Simulation summary

Q: What does r2SCAN+U give for TlNpBr5 (space group C2/c)?
A: The heat of formation is -1.42 eV atom⁻¹.

Q: What does r2SCAN+U give for BaVO3 (space group No. 8)?
A: The heat of formation is -2.89 eV atom⁻¹.

Task: estimate the r²SCAN result for Hf4AlC2Sb (space group No. 187).
Answer: heat of formation -0.79 eV atom⁻¹

Q: What does r²SCAN give for SrZn4Ga2 (space group No. 65)?
A: The heat of formation is -0.27 eV atom⁻¹.

Q: What does r²SCAN give for Ta2W4Mo (space group No. 166)?
A: The heat of formation is -0.13 eV atom⁻¹.

Q: What does r²SCAN give for ScPd2AgGa2 (space group No. 164)?
A: The heat of formation is -0.61 eV atom⁻¹.

Task: estimate the r2SCAN+rVV10 result for Y7MnCl12 (space group No. 148).
Answer: heat of formation -2.14 eV atom⁻¹

Task: estimate the r²SCAN result for Pt5InAs (space group P4/mmm).
Answer: heat of formation -0.40 eV atom⁻¹

Q: What does r²SCAN give for Y2ZnGa8 (space group No. 123)?
A: The heat of formation is -0.36 eV atom⁻¹.

Task: estimate the r²SCAN result for Sr3PaO6 (space group R-3).
Answer: heat of formation -3.21 eV atom⁻¹

Task: estimate the r2SCAN+U+rVV10 result for TlAg2VCl6 (space group No. 1).
Answer: heat of formation -1.04 eV atom⁻¹

Task: estimate the r²SCAN result for Ba2BiZrO6 (space group No. 2).
Answer: heat of formation -2.74 eV atom⁻¹

Task: estimate the r²SCAN result for Ca3In4Al2 (space group No. 12).
Answer: heat of formation -0.44 eV atom⁻¹

Task: estimate the r2SCAN+U result for K2Mn3F8 (space group No. 12).
Answer: heat of formation -2.97 eV atom⁻¹

Q: What does r2SCAN+U give for Mn2P5O15 (space group No. 13)?
A: The heat of formation is -2.35 eV atom⁻¹.

Q: What does r2SCAN+rVV10 give for C11H19N3O6 (space group No. 2)?
A: The heat of formation is -0.46 eV atom⁻¹.

Task: estimate the r²SCAN result for Sc3NbPd12 (space group No. 123).
Answer: heat of formation -0.78 eV atom⁻¹

Q: What does r²SCAN give for Ca2Co3As4 (space group P-4m2)?
A: The heat of formation is -0.61 eV atom⁻¹.

Q: What does r2SCAN+U give for MgAm2VO6 (space group No. 12)?
A: The heat of formation is -3.04 eV atom⁻¹.

Q: What does r²SCAN give for BaInSiH (space group No. 156)?
A: The heat of formation is -0.47 eV atom⁻¹.

Q: What does r2SCAN+rVV10 give for Tl2CdSe4 (space group No. 82)?
A: The heat of formation is -0.38 eV atom⁻¹.

Q: What does r²SCAN give for YW2Fe10 (space group Immm)?
A: The heat of formation is 0.08 eV atom⁻¹.

Task: estimate the r²SCAN result for RbInAs2O7 (space group P-1).
Answer: heat of formation -1.67 eV atom⁻¹

Q: What does r²SCAN give for K3Ca2TcO6 (space group No. 12)?
A: The heat of formation is -2.21 eV atom⁻¹.

Task: estimate the r2SCAN+rVV10 result for C11H12F2O4 (space group No. 5).
Answer: heat of formation -0.45 eV atom⁻¹

Task: estimate the r²SCAN result for LaPt2CuZn (space group I-4m2).
Answer: heat of formation -0.77 eV atom⁻¹

Task: estimate the r2SCAN+U result for Cu3Mn(SeO3)4 (space group No. 2).
Answer: heat of formation -0.99 eV atom⁻¹

Q: What does r2SCAN+rVV10 give for Rb2NaScBi2 (space group No. 72)?
A: The heat of formation is -0.70 eV atom⁻¹.

Q: What does r²SCAN give for Sr2(CN2)ICl (space group No. 8)?
A: The heat of formation is -1.60 eV atom⁻¹.

Task: estimate the r2SCAN+rVV10 result for Na3Nd2PmTe6 (space group No. 12).
Answer: heat of formation -1.58 eV atom⁻¹

Q: What does r²SCAN give for LaAg2Zn3 (space group No. 191)?
A: The heat of formation is -0.29 eV atom⁻¹.

In the lab, CaCrO4 (I41/amd) shows a formation enthalpy of -1379.1 kJ/mol (single crystal, 298 K).
Task: estimate the r²SCAN result for CaCrO4 (space group No. 63).
Answer: heat of formation -2.51 eV atom⁻¹